Simulation summary

* wolframite-type scandium tantalate, (0 1 0) facet, 5.7 Å slab: r2SCAN meta-GGA mean nearest-neighbor separation 1.913 angstrom, separation of the film's two opposite outermost atomic planes 4.420 angstrom, shortest interatomic distance d_min 1.856 angstrom
* vacancy-ordered double perovskite cesium hexabromostannate (Fm-3m), (1 1 1) facet, 6.2 Å slab: r2SCAN meta-GGA mean nearest-neighbor separation 2.879 angstrom, separation of the film's two opposite outermost atomic planes 3.036 angstrom, shortest interatomic distance d_min 2.633 angstrom